DFT results

At the LAK on r2SCAN geometries level, an O atom (bonded to 1 In and 2 Ga; 3.07 Å from the defect) at interstitial H (charge +1; as a hydroxyl; nearest metals Ga at 2.4 Å, In at 2.7 Å, Ga at 3.3 Å, Zn at 3.5 Å and Ga at 3.7 Å) in amorphous InGaZnO4 of low density (4.75 g/cm³) (remark: such values missed their lab check; a learned potential made the glass) shows a ¹⁷O C_Q of 4.61 MHz.